| Compound | Space group | Case | Functional | Remark | Result | measured |
|---|---|---|---|---|---|---|
| scandium tantalate | I-4m2, tetragonal | - | MS2 | doubtful | mean electron effective mass 0.49 electron masses | - |
| cadmium diphosphide | I4122, tetragonal | - | PBEsol | - | shear modulus (Hill average) 28.15 GPa; Young's modulus (Hill average) 72.01 GPa; elastic constant C11 64.70 GPa; elastic constant C12 45.87 GPa; elastic constant C13 40.91 GPa; elastic constant C33 115.6 GPa | - |
| ZnIr2B2 | I4/mmm, tetragonal | (101) face, 8.7 Å thick | PBE | - | work function 4.53 eV | - |
| TlY3P4 | Pm-3m, cubic | neutral vacant yttrium site (Va_Y), 32-atom host supercell | PBEsol | - | density of states within about 0.4 eV of the Fermi level 0.256 states/eV per atom | - |
| SnHfO4 | Cm, monoclinic | neutral hafnium-on-tin antisite (Hf_Sn) (site 2 of 2), 36 atoms per supercell, pure elements as reference | r²SCAN | doubtful: it includes the strain energy of another functional's geometry | formation energy -6.01 eV | - |
| ordered Sn0.5Ge0.5 | P63mc, hexagonal | neutral tin-on-germanium antisite (Sn_Ge), 36-atom host supercell | PBE | - | density of states within about 0.4 eV of the Fermi level 0.091 states/eV per atom | - |
| zinc silicon phosphide | R3m, rhombohedral | (11-20) face, 7.6 Å thick | PET-MAD-S 1.6 (machine-learned potential) | - | surface energy 0.73 J/m² | - |
| rubidium graphite | P6/mmm, hexagonal | - | LDA | - | lattice constant a 4.923 Å; lattice constant c 5.468 Å; density 2.627 g/cm³; mean distance to the nearest neighbour 1.605 Å; shortest distance between two atoms 1.421 Å | - |
| corundum-type indium oxide | - | (0001) face, 12.1 Å thick | PBEsol+D3(BJ) | - | ionization potential 6.37 eV | In2O3 (Ia-3): ionisation energy 8.15 eV |
| In4NP2As | R3m, rhombohedral | - | PBE | - | shear modulus (Hill average) 26.13 GPa; Young's modulus (Hill average) 68.78 GPa; elastic constant C11 96.78 GPa; elastic constant C12 44.25 GPa; elastic constant C13 39.49 GPa; elastic constant C33 122.3 GPa | - |
| GeBiSbTe4 | R3m | sheet, 2 layers | LDA | doubtful | electron affinity 4.53 eV | - |
| AlGaNP | P3m1, trigonal | tellurium substitutional on phosphorus (Te_P) (next to 1 Al and 3 Ga), at a (0001) biaxial strain of -1% (ordered structure's axes), site fraction 1/8 | SevenNet-0 (machine-learned potential) | - | substitution energy 0.99 eV | - |